DFT results

When Hf3 Sb4 Y4 Zr1 (C2/m, no. 12) is calculated with r²SCAN, the density of states N(E) averaged over approximately E_F ± 0.4 eV is 0.892 states/eV per atom. When Nb1 S8 Sn1 Ta2 (Pmm2, no. 25) (at the lattice parameters of Ta₂NbVS₈) is calculated with rVV10, the density of states N(E) averaged over approximately E_F ± 0.4 eV is 0.523 states/eV per atom. We ran r²SCAN on Ir1 Mo1 Ni1 W1 (Fmmm, no. 69) and found that its density of states N(E) averaged over approximately E_F ± 0.4 eV is 0.683 states/eV per atom, its max. Γ phonon freq. (computed cell) is 244.0 cm^-1 and its formation energy referenced to the Pmmm phases of Mo₂IrNi and W₂IrNi is -2.479 meV atom⁻¹. When Zr2Pd2LiAg (Amm2) is calculated with r²SCAN, the density of states N(E) averaged over approximately E_F ± 0.4 eV is 0.479 states/eV per atom and the max. Γ phonon freq. (computed cell) is 450.5 cm^-1. We ran GGA-PBEsol on Co1 Mo1 Pt2 (Cmcm, no. 63) and found that its density of states N(E) averaged over approximately E_F ± 0.4 eV is 1.035 states/eV per atom, its spin polarisation near the Fermi level is -17.07 %, its polycrystalline shear modulus in the Voigt-Reuss-Hill approximation is 106.7 GPa, its polycrystalline Young's modulus (Hill) is 284.9 GPa, its max. Γ phonon freq. (computed cell) is 224.3 cm^-1 and its highest spin moment of any atom is 0.746 Bohr magnetons. When Nb2 Ru1 (P4/mmm, no. 123) is calculated with N12, the density of states N(E) averaged over approximately E_F ± 0.4 eV is 1.012 states/eV per atom. When Ba1 Ca1 Ni1 O6 Sb1 (F-43m, no. 216) is calculated with HSE12, the density of states N(E) averaged over approximately E_F ± 0.4 eV is 0.117 states/eV per atom and the max. Γ phonon freq. (computed cell) is 711.9 cm^-1. When C3 Ta1 Ti1 V1 (C2, no. 5) is calculated with AM05, the density of states N(E) averaged over approximately E_F ± 0.4 eV is 0.404 states/eV per atom.